Computed values

At the r2SCAN+rVV10 level, a polar o-phase (Pca21) Hf0.5Zr0.5O2 (001) film with 6 layers of metal ions and vacuum on both sides (polar axis c, Hf and Zr in alternate planes, at +3% biaxial strain, with 1 × (OH⁻ added on the positive face and H⁺ added on the negative face) per 28 Å² cell) (remark: not checked against measurements; includes the effect of the field from its faces' net charge) shows an excess stress per surface in the direction of the 5.19 Å cell edge (positive values tensile) of 0.86 N/m, a half the slab's total excess 2D stress perpendicular to the 5.19 Å lattice vector (tensile positive) of -0.46 N/m and a magnitude of the shear component of the excess stress per face along the 5.19 Å axis of 2.51 N/m.